First-principles data

formula	symmetry	system	functional	remark	result
AgBiS2 (silver bismuth sulfide)	R-3m, No. 166	neutral bismuth monovacancy, relative to the pure elements, supercell of 28 atoms	r2SCAN+rVV10	doubtful: it includes the strain energy of another functional's geometry	energy of formation 2.15 eV
Ge3Si3C2	R3m, No. 160	-	DFT-PBEsol	-	lattice parameter a 3.482 Å; length of lattice vector c 35.84 Å